DFT results

Crystal & System & Functional & Remark & Energy released per atom when isolated adatoms aggregate into the cluster (positive if exothermic) [eV] & Energy cost of splitting off one atom as an isolated adatom [eV] \\
\hline
a 3-atom Zn cluster on bare InP(110) & lowest form found, unreacted with the surface & DFT-PBEsol & the same calculation in r2SCAN+rVV10 missed its lab check; may include a change of the surface itself; the intact adatom is only metastable & 0.11 & 0.42 \\